Simulation summary

| Crystal | Space group | Case | Functional | Remark | Result |
|---|---|---|---|---|---|
| orthorhombic BaMgF₄ | Cmc2₁ | (010) face, slab thickness = 7.3 Å | HSE12 | - | electron affinity χ 1.0 eV |
| cubic CoPt₃ | Pm3̄m | Au replacing Pt, 1 in every 24 substituted | MVS | - | near-Fermi-level density of states (DOS, window half-width ≈ 0.4 eV) 1.061 states/eV per atom; spin polarization P close to the Fermi level -66.02 %; largest atomic spin magnetic moment 2.287 Bohr magnetons |
| monoclinic SnSi₄ | C2/m | - | r2SCAN | - | a 13.27 Å; cell length b 3.995 Å; unit cell dimension c 9.794 Å; cell angle beta (conventional cell) 119.2 degrees |
| rhombohedral Sr₃Ni₃Ga₄ | R3m | neutral interstitial O atom, 30 atoms/cell | PBEsol | doubtful: the average over energy may be far from the value at the Fermi level itself, and can even change the other way | near-Fermi-level density of states (DOS, window half-width ≈ 0.4 eV) 0.504 states/eV per atom |